- Pd8As2P [#12]: PET-MAD-S 1.6 (machine-learned potential) ΔH_f -0.39 eV atom⁻¹
- Co4SiGe3 [Cm]: r2SCAN average distance d_avg from Ge to the 6 nearest atoms 2.390 angstrom, average distance d_avg from Si to the 6 nearest atoms 2.401 angstrom